First-principles data

crystal, symmetry, theory, result, experiment
ZnYbSbF, P4/nmm, DFT (PBEsol), theoretical density 8.526 g/cc; average nearest-neighbour interatomic distance 2.494 Å; unit cell dimension a 4.086 Å; c lattice constant 8.847 Å; mean distance between the ytterbium site and the 4 closest atoms 2.304 Å, -
Ti4CoRh, P4/mmm, r2SCAN meta-GGA, theoretical density 6.660 g/cc; average nearest-neighbour interatomic distance 2.630 Å; unit cell dimension a 3.013 Å; c lattice constant 9.706 Å; mean distance between the rhodium site and the 12 closest atoms 2.782 Å, -
NiGe2, C2/m, r2SCAN meta-GGA, theoretical density 7.531 g/cc; average nearest-neighbour interatomic distance 2.427 Å; unit cell dimension a 8.303 Å; cell parameter along the b axis 3.661 Å; c lattice constant 6.963 Å; conventional unit-cell parameter β 121.8 °, -
Sn₄InAu, I4̄m2, r2SCAN meta-GGA, theoretical density 8.355 g/cc; average nearest-neighbour interatomic distance 2.897 Å; unit cell dimension a 5.752 Å; c lattice constant 9.451 Å; mean distance between the indium site and the 6 closest atoms 2.991 Å, -
K₂SnF₆ (dipotassium hexafluorostannate), P3̄1m, HSE06 hybrid DFT, theoretical density 3.157 g/cc; average nearest-neighbour interatomic distance 2.134 Å; unit cell dimension a 6.141 Å; c lattice constant 5.006 Å; mean distance between the potassium site and the 6 closest atoms 2.668 Å, -
VLiTe₂, P3̄m1, r2SCAN meta-GGA, theoretical density 5.897 g/cc; average nearest-neighbour interatomic distance 2.736 Å; unit cell dimension a 3.694 Å; c lattice constant 29.84 Å, -
Li3O2, R-3m, DFT (PBEsol), theoretical density 1.251 g/cc; average nearest-neighbour interatomic distance 1.781 Å; unit cell dimension a 6.162 Å; mean distance between the lithium site and the 2 closest atoms 1.781 Å, -
SrPdBr6, R-3, HSE06 hybrid DFT, theoretical density 4.476 g/cc; average nearest-neighbour interatomic distance 2.555 Å; unit cell dimension a 6.775 Å; c lattice constant 18.86 Å; mean distance between the palladium site and the 6 closest atoms 2.471 Å, -
AlCo₄Mn₂Si, R3̄m, r2SCAN meta-GGA, theoretical density 7.500 g/cc; average nearest-neighbour interatomic distance 2.403 Å; unit cell dimension a 3.973 Å; c lattice constant 19.46 Å; mean distance between the silicon site and the 8 closest atoms 2.410 Å, -
Bi₂SnCaO₈, Cmm2, r2SCAN meta-GGA, theoretical density 7.111 g/cc; average nearest-neighbour interatomic distance 2.102 Å, -
Au₄CdAl₃Ba₃, Cm, DFT (PBEsol), theoretical density 8.674 g/cc; average nearest-neighbour interatomic distance 2.872 Å; unit cell dimension a 17.07 Å; cell parameter along the b axis 4.510 Å; c lattice constant 7.783 Å; conventional unit-cell parameter β 117.1 °, -
Nb₃Ta₄, I4/mmm, r2SCAN meta-GGA, theoretical density 13.16 g/cc; average nearest-neighbour interatomic distance 2.860 Å; unit cell dimension a 3.308 Å; c lattice constant 23.11 Å; mean distance between the niobium site and the 8 closest atoms 2.861 Å, -
ReB₂ (rhenium diboride), P6₃/mmc, r2SCAN meta-GGA, theoretical density 12.95 g/cc; average nearest-neighbour interatomic distance 1.899 Å; unit cell dimension a 2.970 Å; mean distance between the rhenium site and the 10 closest atoms 2.332 Å, "ReB2 (hexagonal, P63/mmc): density = 12.68 g/cm³ (theoretical density from lattice)"
CF₅NS₂, P1̄, HSE06+D3, theoretical density 2.199 g/cc; average nearest-neighbour interatomic distance 1.492 Å, -
Fe₂Mn₂Ge₂N, C2/m, DFT (PBEsol), theoretical density 8.277 g/cc; average nearest-neighbour interatomic distance 2.043 Å; unit cell dimension a 11.44 Å; cell parameter along the b axis 2.745 Å; c lattice constant 5.102 Å; conventional unit-cell parameter β 107.4 °, -
AlNiIrFe, Pmmm, DFT (PBEsol), theoretical density 11.16 g/cc; average nearest-neighbour interatomic distance 2.556 Å; unit cell dimension a 3.410 Å; cell parameter along the b axis 3.808 Å; c lattice constant 3.822 Å; mean distance between the iron site and the 14 closest atoms 2.720 Å, -